compound & symmetry & case & functional & remark & result & lab value \\
\hline
Hg2 S1 Se1 & P3m1 & +2% isotropic strain within the (0001) plane & Stillinger-Weber (force field) & - & volume per atom 27.1 Å^3/atom & - \\
C4 Nb2 Ta1 W1 & Pmm2 & +1.5% isotropic strain within the (001) plane & MACE-MPA-0 (machine-learned potential) & - & volume per atom 11.5 Å^3/atom & - \\
C3 Hf1 N6 Sr1 & R3 & strained +2.25% in shear between [0001] and [1-100] & PBEsol & - & avg. NN distance rNN 1.434 Å; smallest first-neighbour distance of nitrogen 1.225 Å; d_max from N to its first coordination shell 1.233 Å & - \\
Li2 O4 S1 & Fddd & - & B3LYP & - & calculated lowest direct bandgap 8.513 eV & - \\
Co2 Fe2 Mn1 & Fmmm & -1% isotropic strain within the (001) plane & MEAM (force field) & - & volume per atom 11.4 Å^3/atom & - \\
2H-SiC & - & - & PBEsol & - & reciprocal of the direction-averaged inverse hole effective mass 0.733 m0; Voigt–Reuss–Hill shear modulus 184.7 GPa; E_VRH 433.8 GPa; second-order elastic constant C11 503.5 GPa; second-order elastic constant C12 110.3 GPa & SiC (4H, P63mc): hole mass = 1 m_e (300 K); SiC (α, P63mc): shear modulus = 197 GPa, Young's modulus = 490 GPa (single crystal, whisker, tensile modulus along whisker axis) \\
Al1 In1 O3 & R3c & +2% isotropic strain within the (0001) plane & HSE06@PBE & - & calculated bandgap energy 3.56 eV & - \\
K1 La1 O4 Ru1 & I4mm & +1.5% isotropic strain within the (001) plane & PBEsol & - & unit-cell edge length a 3.912 Å; c-axis length 12.39 Å; density 6.011 g/cm³; avg. NN distance rNN 2.091 Å; smallest first-neighbour distance of potassium 2.446 Å; d_max from K to its first coordination shell 2.784 Å & - \\
In6 N5 P1 & Cm & - & PET-MAD-S 1.6 (machine-learned potential) & - & Voigt–Reuss–Hill shear modulus 46.59 GPa; E_VRH 123.7 GPa; Poisson's ratio from the Hill-averaged bulk and shear moduli 0.327; Vickers hardness (empirical model) 7.036 GPa; polycrystalline longitudinal elastic wave velocity vl 5.309 km/s; shear sound speed (polycrystalline) 2.691 km/s & - \\
Ge3 S1 Se1 Te1 & P3m1 & -1.5% isotropic strain within the (11-20) plane & PBE & doubtful: the k-points may have missed a band edge, or a crossing of bands & calculated bandgap energy 0.33 eV & - \\
Mg1 Se2 Zn1 & Cm & - & SevenNet-0 (machine-learned potential) & - & heat of formation -0.97 eV per atom & - \\
Al2 In1 N4 Sc1 & P3m1 & under an applied pressure of 3 GPa & r2SCAN & - & lowest optical phonon frequency at Γ (imaginary shown as negative) 84.98 cm⁻¹; mean high-frequency relative permittivity 5.308 & - \\